4H-silicon carbide in P63mc, vanadium-for-Si substitution complexed with a Mg-for-Si substitution, 4H polytype, charge 0, spin 1/2, on the hexagonal site of Si and the quasi-cubic site of Si, about C1 symmetry, nucleus: Si with 4 C at 1.85 to 1.89 Å, 1.85 Å from the atom with the most spin, the higher in isotropic coupling's size of 2 such by r2SCAN on HSE06 geometries (remark: the isotropic part lacks core polarization) -> ²⁹Si Fermi contact term 25.4 MHz, anisotropic ²⁹Si hyperfine constant b (A∥ = a + 2b) -1.71 MHz
diamond cubic silicon, S substitutional complexed with a S substitutional, charge +1, spin 1/2, about D3d symmetry, nucleus: Si with 4 Si at 2.35 to 2.37 Å, 3.8 Å from the atom with the most spin, mean of 12 alike by r2SCAN on HSE06 geometries (remark: probably depends on the cell's size; sensitive to the k-mesh; the isotropic part lacks core polarization) -> ²⁹Si Fermi contact term -12.4 MHz, anisotropic ²⁹Si hyperfine constant b (A∥ = a + 2b) -0.59 MHz